Simulation summary

r2SCAN meta-GGA gives LaZrIn6 (P4/mmm) a formation energy per atom of -0.45 eV per atom.
r²SCAN+rVV10 gives InTe2 (Cmcm) an electric field gradient (EFG) V_zz at indium nuclei of 3.78 ×10²¹ V/m², an EFG asymmetry (In) of 0.16, a magnitude of the In quadrupole coupling constant of 70.5 MHz and a highest NQR transition frequency for In of 11.7 MHz.
r2SCAN meta-GGA predicts that RhIn6Ge2 (P-62m) has a Ge 4s electron count per atom (filled states) of 1.4, a barycentre of the filled part of the Ge 4s band referenced to the Fermi energy of -8.06 eV, a Ge 4p electron count per atom (filled states) of 2.8 and a barycentre of the filled part of the Ge 4p band referenced to the Fermi energy of -3.06 eV.
r2SCAN meta-GGA gives La2Mg4RhIr (Amm2) (remark: metallic, and in good metals electrons carry most of the heat) a B/G ratio of 3.25, a compressional wave velocity of 3.79 km s⁻¹, a transverse elastic wave velocity v_t of 1.77 km s⁻¹, a mean acoustic wave velocity of 2.00 km s⁻¹, a Debye characteristic temperature of 209 K and a theoretical minimum κ_L of 0.51 W/mK.